Calculations on NiRhP(1 0 0) surface (P4/nmm, no. 129) (terminated by NiRhP over NiRhP) with r²SCAN yield a tensile surface stress averaged over directions of 1.2 N/m.
Calculations on UNi2Ge2(1 0 1) surface (I4/mmm, no. 139) (terminated by half a plane of U over Ni) with r²SCAN yield a tensile surface stress averaged over directions of 0.4 N/m.
Calculations on TlHgAsS3(1 1 1) surface (Cmce, no. 64) (terminated by S over TlS) with r²SCAN+rVV10 yield a tensile surface stress averaged over directions of 0.1 N/m.
With r²SCAN, we obtain for PtAuIn2(10-11) surface (P-3m1, no. 164) (terminated by half a plane of Pt over In) a tensile surface stress averaged over directions of 0.3 N/m.
Calculations on B2 TiRu(1 1 1) surface (Pm-3m, no. 221) (terminated by half a plane of Ru over Ti) with r²SCAN yield a tensile surface stress averaged over directions of 2.2 N/m.
With r²SCAN, we obtain for Ru3Al2B2(1 1 0) surface (Cmmm, no. 65) (terminated by Al over B) a tensile surface stress averaged over directions of 1.8 N/m.
With r²SCAN, we obtain for LaPt(0 0 1) surface (Cmcm, no. 63) (terminated by LaPt over LaPt) a tensile surface stress averaged over directions of 1.3 N/m.
Calculations on Sc2BiSe(0001) surface (R-3m, no. 166) (terminated by half a plane of Se over Sc) with r²SCAN yield a tensile surface stress averaged over directions of -0.4 N/m.
With r²SCAN, we obtain for NdNi2Si2(1 0 1) surface (I4/mmm, no. 139) (terminated by half a plane of Nd over Ni) a tensile surface stress averaged over directions of 1.1 N/m.
Calculations on TmNiGe(1 0 1) surface (Pnma, no. 62) (terminated by Tm2NiGe over NiGe) with r²SCAN yield a tensile surface stress averaged over directions of 1.0 N/m.
Calculations on the (100) surface of RuIrPdPt (P4mm) (ending in half a plane of RuPd over IrPt) with r²SCAN yield a tensile surface stress averaged over directions of 2.6 N/m.
With r²SCAN, we obtain for the (010) surface of ZrNb5C5 (C2/m) (ending in ZrNb5C5 over ZrNb5C5) a tensile surface stress averaged over directions of 2.4 N/m.
Calculations on Fe3Si2O8(1 0 1) surface (P21/c, no. 14) (terminated by O over O and SiO2) with r²SCAN+U yield a tensile surface stress averaged over directions of -0.4 N/m.
Calculations on Sc3P(1 0 0) surface (Pnma, no. 62) (terminated by Sc over P) with r²SCAN yield a tensile surface stress averaged over directions of 1.4 N/m.
Calculations on MgCdTe2(1 0 0) surface (Pmn21, no. 31) (terminated by MgCdTe2 over MgCdTe2) with r²SCAN+rVV10 yield a tensile surface stress averaged over directions of 0.3 N/m.
With r²SCAN+rVV10, we obtain for CaBi2(0 1 0) surface (Cmcm, no. 63) (terminated by Bi over Ca) a tensile surface stress averaged over directions of 0.4 N/m.